Simulation summary

Formula & Symmetry & Case & Theory & Remark & N(E) within ~0.4 eV of E$_{F}$ [states/eV per atom] \\
\hline
D019 Ti$_{3}$In & P6$_{3}$/mmc, No. 194 & scandium substituting for titanium (Sc$_{Ti}$), 1 in 18 & r2SCAN & - & 1.173 \\
ordered Ta$_{5}$Ge$_{2.5}$Si$_{0.5}$ & F222, No. 22 & tungsten substituting for tantalum (W$_{Ta}$) (4-fold site), 1 in 20 & HSE06 & - & 0.343 \\
La5Si2Sb & Fmmm & - & optB88-vdW & doubtful: the cells may differ in a second way, such as a distortion that only some of them made, so their differences needn't come from the stated change & 1.223 \\
Hf$_{3}$Si$_{2}$ & P4/mbm, No. 127 & - & LDA & - & 0.672 \\
YNi$_{2}$Ga & P6$_{3}$/mmc, No. 194 & neutral nickel-on-yttrium antisite defect (Ni$_{Y}$), 32-atom cell & r2SCAN+rVV10 & - & 0.633 \\
TaS2 & - & Bi substituting for S in a sheet, 1 in 24 & HSE06 & doubtful: the cells may differ in a second way, such as a distortion that only some of them made, so their differences needn't come from the stated change & 0.219 \\
Co2AuTe4 & I41/amd & neutral O interstitial, 28-atom cell & r2SCAN & - & 0.345 \\
HfCo$_{2}$Ga & P6$_{3}$/mmc, No. 194 & - & PBEsol & - & 1.187 \\
MoSi2-type Ti$_{2}$Pd & - & silver substituting for titanium (Ag$_{Ti}$), 1 in 18 & N12 & - & 0.989 \\
Ba$_{2}$ZnIn$_{3}$Ga$_{4}$ & P$\bar{4}$m2, No. 115 & - & TM & - & 0.326 \\
L10 VIr & P4/mmm & Ge substituting for Ir, 1 in 16 & HSE06 & - & 0.580 \\
Ti$_{2}$SiN & P6$_{3}$/mmc, No. 194 & tin substituting for silicon (Sn$_{Si}$), 1 in 8 & r2SCAN+SOC & - & 0.442 \\